## CsCu2Cl2I (P21/m), (100) surface, 7.1 Å film
GAM results
remark: doubtful: it includes the strain energy of another functional's geometry
surface energy γ: 0.1 J m-2

## Ca2PtPd (Fm-3m, no. 225), (110)-oriented surface, 9.7 Å thick
SevenNet-l3i5 (machine-learned potential) results
surface energy γ: 0.5 J m-2

## YPd2Au8 (C2/m, no. 12), (100)-oriented surface, 14.4 Å thick
WC results
remark: doubtful: it includes the strain energy of another functional's geometry
surface energy γ: 1.5 J m-2

## Mg2Pb3S3Se2 (R3m, no. 160), (11-20)-oriented surface, 8.1 Å thick
PBEsol results
remark: doubtful: the cells may differ in a second way, such as a distortion that only some of them made, so their differences needn't come from the stated change
surface energy γ: 0.4 J m-2

## Sc6PdSi2 (P-62m, no. 189), (10-10)-oriented surface, 12.6 Å thick
SevenNet-l3i5 (machine-learned potential) results
surface energy γ: 0.9 J m-2

## Sc3SiN (P4/mbm, no. 127), (100)-oriented surface, 9.1 Å thick
BEEF-vdW results
remark: doubtful: it includes the strain energy of another functional's geometry
surface energy γ: 1.4 J m-2

## YbTl3 (Pm-3m, no. 221), (111)-oriented surface, 5.4 Å thick
r2SCAN results
surface energy γ: 0.5 J m-2

## Sc2Ta3C4 (C2/m, no. 12), (001)-oriented surface, 13.7 Å thick
MACE-MPA-0 (machine-learned potential) results
surface energy γ: 1.6 J m-2

## RbScS2 (R-3m, no. 166), (11-20)-oriented surface, 7.6 Å thick
PBEsol results
surface energy γ: 0.5 J m-2

## MgPb2S2Se (P3m1), (11-20) surface, 8.1 Å film
HSE06 results
surface energy γ: 0.2 J m-2

## IrCu (P4/nmm, no. 129), (110)-oriented surface, 7.7 Å thick
r²SCAN+SOC results
remark: doubtful: it includes the strain energy of another functional's geometry
surface energy γ: 2.6 J m-2

## CaLaAgTe3 (P21/m, no. 11), (001)-oriented surface, 9.5 Å thick
PBEsol results
surface energy γ: 0.3 J m-2

## BaRu2Ge2 (Fddd, no. 70), (100)-oriented surface, 11.0 Å thick
PBEsol results
surface energy γ: 1.4 J m-2

## Na2TlAs (P21/m), (010) surface, 4.5 Å film
PET-OMat-S (machine-learned potential) results
surface energy γ: 0.3 J m-2

## Li3YAs2 (P-3m1, no. 164), (11-20)-oriented surface, 12.6 Å thick
r2SCAN results
surface energy γ: 0.9 J m-2

## Na3BrI2 (I4/mmm), (110) surface, 6.3 Å film
PET-OMAD-S (machine-learned potential) results
surface energy γ: 0.1 J m-2

## CdZnSSe (Pm), (010) surface, 18.1 Å film
MS-PBEl results
remark: doubtful: it includes the strain energy of another functional's geometry
surface energy γ: 0.2 J m-2

## yttrium hexaboride (Pm-3m, no. 221), (110)-oriented surface, 8.6 Å thick
LDA results
remark: doubtful: it includes the strain energy of another functional's geometry
surface energy γ: 3.1 J m-2

## Nb5Ru6Pd (Immm, no. 71), (001)-oriented surface, 12.7 Å thick
LDA results
remark: doubtful: it includes the strain energy of another functional's geometry
surface energy γ: 3.0 J m-2

## In3As2Sb (Cmc21, no. 36), (110)-oriented surface, 8.6 Å thick
HISS results
remark: doubtful: it includes the strain energy of another functional's geometry
surface energy γ: 0.5 J m-2

## LaHfNbN3 (P21/m, no. 11), (100)-oriented surface, 5.6 Å thick
HSE03 results
remark: doubtful: it includes the strain energy of another functional's geometry
surface energy γ: 1.9 J m-2

## Ag5Cu (Cm, no. 8), (010)-oriented surface, 5.6 Å thick
PET-MAD-S 1.6 (machine-learned potential) results
surface energy γ: 1.1 J m-2

## FrRuF6 (R-3m, no. 166), (11-20)-oriented surface, 12.2 Å thick
r²SCAN+D3(BJ) results
surface energy γ: 0.1 J m-2

## Sc3Pt2Ag3 (P-62m, no. 189), (10-10)-oriented surface, 12.5 Å thick
HSE06 results
remark: doubtful: it includes the strain energy of another functional's geometry
surface energy γ: 1.7 J m-2

## WV2O6 (P42/mnm), (001) surface, 12.9 Å film
PET-OMat-S (machine-learned potential) results
surface energy γ: 1.3 J m-2

## PdNi4S8 (F-43m), (001) surface, 9.4 Å film
PET-OMat-S (machine-learned potential) results
surface energy γ: 0.3 J m-2

## Ti3Pt3Ge2Si (Imm2), (100) surface, 6.2 Å film
r2SCAN results
surface energy γ: 2.2 J m-2

## MgAg2GeS4 (I-4, no. 82), (100)-oriented surface, 8.5 Å thick
HSE06 results
surface energy γ: 0.6 J m-2

## MnFe3Ni (R3m, no. 160), (11-20)-oriented surface, 7.3 Å thick
r2SCAN results
remark: doubtful: it includes the strain energy of another functional's geometry
surface energy γ: 1.6 J m-2

## SrLaCuSe3 (P21/m, no. 11), (010)-oriented surface, 10.3 Å thick
WC results
remark: doubtful: it includes the strain energy of another functional's geometry
surface energy γ: 0.7 J m-2

## Co3Ag (P-6m2), (11-20) surface, 3.9 Å film
HSE06 results
remark: doubtful: it includes the strain energy of another functional's geometry
surface energy γ: 1.2 J m-2

## Co4Pt5Cu (P4/mmm, no. 123), (110)-oriented surface, 7.6 Å thick
EAM (force field) results
surface energy γ: 2.5 J m-2